Computed values

Q: What does r²SCAN give for an O atom (bonded to 1 Ga and 2 Zn; 1.65 Å from the defect) at interstitial H (charge +1; as a hydroxyl; nearest metals Zn at 2.6 Å, In at 2.6 Å, Ga at 2.6 Å, In at 2.7 Å and Zn at 2.8 Å) in amorphous InGaZnO4 (remark: such values missed their lab check; a learned potential made the glass; includes a lasting rearrangement of the glass)?
A: The C_Q(¹⁷O) is -3.34 MHz and the η (EFG) is 0.86.

Task: estimate the HSE06 on r2SCAN geometries result for an O atom (bonded to 2 Ga and 1 Zn; 1.69 Å from the defect) at an O vacancy (charge +2; the missing O was bonded to 2 Ga and 1 Zn; nearest metals Ga at 2.0 Å, Ga at 2.4 Å, Zn at 2.9 Å, Ga at 3.0 Å and Zn at 3.7 Å) in a-GaZnO (Ga:Zn = 2:1) (remark: such values missed their lab check; a learned potential made the glass; includes a lasting rearrangement of the glass).
Answer: C_Q(¹⁷O) -6.60 MHz

Q: What does HSE06 on r2SCAN geometries give for an O atom (bonded to 3 In and 1 Zn; 2.82 Å from the defect) at an O vacancy with one H 2.7 Å away (charge -1; as H on metal; the missing O was bonded to 4 In; the metals nearest to the vacant site are In at 1.9 Å, In at 2.3 Å, In at 2.6 Å, In at 2.7 Å and In at 2.8 Å) in a-InGaZnO (In:Ga:Zn = 3:1:1) (remark: such values missed their lab check; a learned potential made the glass; it may ionize in a larger cell; metals trap two of the electrons, and in HSE06 such forms are almost never as stable as charge +1)?
A: The C_Q(¹⁷O) is -1.35 MHz.

Task: estimate the r2SCAN with semicore states result for an O atom (bonded to 3 Ga at 1.89 to 1.94 Å) in a-InGaO (In:Ga = 1:5) (quenched, defect-free, sample ID 4) (remark: such values missed their lab check; a learned potential made the glass).
Answer: C_Q(¹⁷O) 4.91 MHz

Task: estimate the HSE06 on r2SCAN geometries result for an O atom (bonded to 3 In and 1 Ga; 3.87 Å from the defect) at an O vacancy (charge 0; the missing O was bonded to 3 In; nearest metals In at 1.6 Å, In at 1.9 Å, In at 2.3 Å, In at 3.3 Å and In at 3.5 Å) in a-InGaO (In:Ga = 2:1) (remark: such values missed their lab check; a learned potential made the glass).
Answer: C_Q(¹⁷O) -2.82 MHz

Task: estimate the HSE06 on r2SCAN geometries result for an O atom (bonded to 4 Zn; 3.86 Å from the defect) at an O vacancy holding one H (charge +1; as H on metal; the missing O was bonded to 1 In, 1 Ga and 2 Zn; nearest metals Zn at 1.8 Å, Zn at 1.9 Å, In at 2.2 Å, Ga at 2.3 Å and Zn at 3.4 Å) in a-InGaZnO (In:Ga:Zn = 2:1:3) (remark: such values missed their lab check; a learned potential made the glass).
Answer: C_Q(¹⁷O) 4.27 MHz

Task: estimate the r²SCAN result for an O atom (bonded to 3 Ga and 1 Zn; 3.19 Å from the defect) at interstitial H (charge -1; as a hydroxyl; nearest metals Zn at 2.5 Å, Ga at 2.5 Å, Zn at 2.6 Å, Ga at 2.8 Å and Ga at 3.0 Å) in amorphous Ga-Zn oxide (Ga:Zn = 5:1) (remark: such values missed their lab check; a learned potential made the glass; metals trap two of the electrons).
Answer: C_Q(¹⁷O) -2.69 MHz and η (EFG) 0.67

Task: estimate the LAK on r2SCAN geometries result for an O atom (bonded to 1 Ga and 2 Zn; 3.18 Å from the defect) at interstitial H (charge -1; as a hydroxyl; nearest metals Zn at 2.4 Å, Zn at 2.4 Å, Zn at 2.6 Å, Zn at 2.7 Å and Zn at 3.2 Å) in a-GaZnO (Ga:Zn = 1:1) (remark: such values missed their lab check; a learned potential made the glass; metals trap two of the electrons; includes a lasting rearrangement of the glass).
Answer: C_Q(¹⁷O) 4.56 MHz

Task: estimate the HSE06 on r2SCAN geometries result for an O atom (bonded to 3 Zn; 2.78 Å from the defect) at interstitial H (charge +1; as a hydroxyl; nearest metals Zn at 2.4 Å, Zn at 2.4 Å, Zn at 2.4 Å, Ga at 2.6 Å and Zn at 2.8 Å) in a-GaZnO (Ga:Zn = 1:2) (remark: such values missed their lab check; a learned potential made the glass; includes a lasting rearrangement of the glass).
Answer: C_Q(¹⁷O) 3.96 MHz

Task: estimate the LAK on r2SCAN geometries result for an O atom (bonded to 4 Zn at 1.92 to 1.97 Å) in a-InZnO (In:Zn = 1:5) (quenched, defect-free, sample ID 4) (remark: such values missed their lab check; a learned potential made the glass).
Answer: C_Q(¹⁷O) 1.50 MHz

Q: What does HSE06 on r2SCAN geometries give for an O atom (bonded to 2 In and 1 Ga; 2.31 Å from the defect) at interstitial H (charge -1; as a hydroxyl; nearest metals Ga at 2.6 Å, Ga at 2.6 Å, In at 2.6 Å, Ga at 2.6 Å and In at 2.7 Å) in a-InGaZnO (In:Ga:Zn = 3:2:1) (remark: such values missed their lab check; a learned potential made the glass; it may ionize in a larger cell; metals trap two of the electrons, and in HSE06 such forms are almost never as stable as charge +1)?
A: The C_Q(¹⁷O) is 5.14 MHz.

Task: estimate the LAK on r2SCAN geometries result for an O atom (bonded to 1 Ga and 3 Zn at 1.90 to 2.25 Å) in a-InGaZnO (In:Ga:Zn = 1:1:4) (quenched, defect-free, sample ID 5) (remark: such values missed their lab check; a learned potential made the glass; the sign means little, as η is near 1).
Answer: C_Q(¹⁷O) -2.70 MHz

Q: What does HSE06 on r2SCAN geometries give for an O atom (bonded to 2 In, 1 Ga and 1 Zn; 3.58 Å from the defect) at interstitial H (charge +1; as a hydroxyl; nearest metals Ga at 2.5 Å, Zn at 2.6 Å, Zn at 2.8 Å, In at 2.9 Å and In at 2.9 Å) in a-InGaZnO (In:Ga:Zn = 2:3:1) (remark: such values missed their lab check; a learned potential made the glass)?
A: The C_Q(¹⁷O) is -2.37 MHz.

Q: What does HSE06 on r2SCAN geometries give for an O atom (bonded to 2 Ga and 2 Zn; 3.73 Å from the defect) at an O vacancy holding one H (charge +1; as H on metal; the missing O was bonded to 1 Ga and 3 Zn; nearest metals Zn at 1.9 Å, Ga at 2.0 Å, Zn at 2.0 Å, Zn at 2.4 Å and Zn at 3.1 Å) in a-GaZnO (Ga:Zn = 1:5) (remark: such values missed their lab check; a learned potential made the glass)?
A: The C_Q(¹⁷O) is 4.29 MHz.

Task: estimate the r²SCAN result for an O atom (bonded to 1 Ga and 2 Zn; 3.08 Å from the defect) at interstitial H (charge +1; as a hydroxyl; nearest metals Zn at 2.4 Å, Ga at 2.5 Å, In at 2.7 Å, In at 2.7 Å and In at 3.0 Å) in a-InGaZnO (In:Ga:Zn = 5:1:6) (remark: such values missed their lab check; a learned potential made the glass; includes a lasting rearrangement of the glass).
Answer: C_Q(¹⁷O) 4.60 MHz and η (EFG) 0.25

Task: estimate the r²SCAN result for an O atom (bonded to 2 In and 2 Zn; to 1 In and 2 Zn without the defect; 3.49 Å from the defect) at an O vacancy holding one H (charge +1; as H on metal; the missing O was bonded to 1 Ga and 3 Zn; nearest metals Zn at 2.0 Å, Zn at 2.2 Å, Ga at 2.3 Å, Zn at 2.7 Å and Zn at 3.3 Å) in amorphous In-Ga-Zn oxide (In:Ga:Zn = 2:1:2) (remark: such values missed their lab check; a learned potential made the glass).
Answer: C_Q(¹⁷O) 1.96 MHz and η (EFG) 0.71